{"compound": "orthorhombic YGe₂ (yttrium germanide)", "space_group": "Cmcm, orthorhombic", "method": "r2SCAN meta-GGA", "volume [Å³/atom]": 21.4}